{"compound": "Bi3Pt2Sb", "space_group": "R-3", "method": "PET-MAD-S 1.6 (machine-learned potential)", "c44 [GPa]": 40.93}